Calculated properties

- Al<sub>4</sub>ZnV<sub>5</sub> (space group P4/mmm, tetragonal): r2SCAN V 3d electron count per atom (filled states) 4.0, occupied V 3d band center relative to the Fermi level -1.79 eV, Zn 3d electron count per atom (filled states) 9.9, occupied Zn 3d band center relative to the Fermi level -7.47 eV, Al 3p electron count per atom (filled states) 2.4, occupied Al 3p band center relative to the Fermi level -3.68 eV
- CsEu(SO4)2 (space group P-3): r2SCAN average volume of cesium atoms by Bader partitioning 37.0 Å3, average volume of europium atoms by Bader partitioning 15.8 Å3, average volume of sulfur atoms by Bader partitioning 3.6 Å3, average volume of oxygen atoms by Bader partitioning 18.0 Å3
- Eu<sub>5</sub>Li<sub>2</sub>O<sub>8</sub> (space group C2/m, monoclinic): r2SCAN Pugh's ratio B/G 2.34, P-wave velocity V<sub>P</sub> 5.11 km s⁻¹, transverse wave speed c<sub>T</sub> 2.67 km s⁻¹, mean sound speed 2.98 km s⁻¹, T<sub>D</sub> 376 K, glass limit of κ<sub>lat</sub> 1.0 W/m-K
- Ba<sub>2</sub>Au<sub>6</sub>SiBi (space group R-3m, rhombohedral): r2SCAN average QTAIM charge of Ba 1.40 e, average QTAIM charge of Au -0.66 e, average QTAIM charge of Si 1.15 e, average QTAIM charge of Bi -0.02 e